Simulation summary

At the r2SCAN level, an O atom (bonded to 1 In, 2 Ga and 1 Zn at 1.98 to 2.16 Å) in a-InGaZnO4 obtained at a quenching rate of 270 K ps⁻¹ (quenched structure 6, no defects) (remark: such values missed their lab check; a learned potential made the glass; the sign means little, as η is near 1) shows a quadrupole coupling C_Q of ¹⁷O of 3.84 MHz and a field-gradient asymmetry η of 0.94.